Al2La3Mg(11-20) surface in P-3m1, 8.0 Å film by SOGGA → electron work function 3.24 eV
Hf4SiP(101) surface in P4/mcc, 6.0 Å film by DFT (r2SCAN) → electron work function 3.35 eV
BiYLa(100) surface in P4/nmm, 6.9 Å film by DFT (PBEsol) → electron work function 3.16 eV
Hf6Si2P in P-62m, (10-10) surface, 12.4 Å film by DFT (r2SCAN) → electron work function 3.93 eV
MgYPd in Pnma, (001) surface, 4.3 Å film by DFT (PBEsol) (remark: doubtful) → electron work function 2.68 eV
AlGa4La(110) surface in Cmcm, 4.3 Å film by DFT (PBEsol) → electron work function 3.41 eV
Sr3NiAg in C2/m, (110) surface, 12.0 Å film by DFT (PBEsol) → electron work function 2.63 eV
HfNb2IrO8 in Cmmm, (010) surface, 10.2 Å film by vdW-DF2 (remark: doubtful: the run may have ended in a false, metastable or unconverged electronic or spin state) → electron work function 4.80 eV
IrSbAs(110) surface in P21/c, 8.5 Å film by DFT (PBEsol) → electron work function 4.60 eV
La2MgCa(110) surface in P4mm, 13.0 Å film by DFT (r2SCAN) → electron work function 2.85 eV
GaTi2C MAX phase(10-10) surface in P63/mmc, 10.5 Å film by DFT (r2SCAN) → electron work function 3.82 eV
Zr3Au in P4/mmm, (110) surface, 6.8 Å film by hybrid DFT (HSE06) → electron work function 3.79 eV
Ni4Pt5, (001) slab, about 8 Å thick ({210} on the underlying cubic axes), with Cu for the outermost Ni by hybrid DFT (HSE06) (remark: doubtful) → electron work function 4.81 eV
AgPd2Sc2(100) surface in P4/mbm, 3.7 Å film by DFT (PBEsol) → electron work function 3.88 eV
CrV(110) surface in Imma, 3.5 Å film by DFT (r2SCAN) (remark: doubtful) → electron work function 4.20 eV
TiCoGe in Pnma, (100) surface, 9.2 Å film by DFT (PBEsol) → electron work function 2.98 eV
YScAsTe in R3m, (11-20) surface, 4.0 Å film by r²SCAN+D3(BJ)-ATM → electron work function 3.90 eV
CuAu2Y3Mg3(10-10) surface in P-62m, 13.0 Å film by WC → electron work function 2.60 eV
SnPd2Sc, (10-10) slab, about 12 Å thick (on the ordered crystal's own axes), with Ni for the outermost Pd by DFT (r2SCAN) → electron work function 3.73 eV
Al3Au2RhZrHf2(010) surface in Amm2, 17.4 Å film by DFT (r2SCAN) → electron work function 3.68 eV
Au2CaSi2, (100) slab, about 11 Å thick by hybrid DFT (HSE06) → electron work function 4.35 eV
GeAsSe, tellurium incorporated on the arsenic sublattice (TeAs) in a sheet, 1 in 12 by DFT (r2SCAN) (remark: doubtful) → electron work function 4.00 eV
AuMgSr(010) surface in Pnma, 4.5 Å film by hybrid DFT (HSE06) → electron work function 2.33 eV
Ag8Cu in P-31m, (0001) surface, 20.8 Å film by HSE03 → electron work function 4.25 eV
WTaN2(11-20) surface in P3m1, 6.0 Å film by hybrid DFT (HSE06) → electron work function 3.91 eV
PdRb2SSe(100) surface in Imm2, 5.6 Å film by r²SCAN+rVV10 → electron work function 3.03 eV
AlSc2N3, (100) slab, about 11 Å thick ({211} on the underlying cubic axes) by EV93 → electron work function 3.30 eV
Pd3NbMg2(101) surface in P4/mmm, 5.6 Å film by hybrid DFT (HSE06) → electron work function 3.74 eV
AuPdLaCa, (110) slab, about 10 Å thick, with Cu for the outermost Au by SOGGA → electron work function 2.63 eV
Al6CoRh2Ru3(001) surface in Immm, 12.5 Å film by HSE03 → electron work function 4.76 eV
TaNb2Mo3 in Amm2, (010) surface, 9.6 Å film by r²SCAN+SOC → electron work function 3.76 eV
ScAuAg, (110) film, about 7 Å thick, with Cu for the outermost Ag by DFT (r2SCAN) → electron work function 3.96 eV